Ta2NbVO10 (space group Amm2), Mo-for-Ta substitution (site 1 of 2), 1 of 4 replaced / r²SCAN / computed widest gap near the Fermi level: 1.657 eV / computed gap between filled and empty levels: 0.427 eV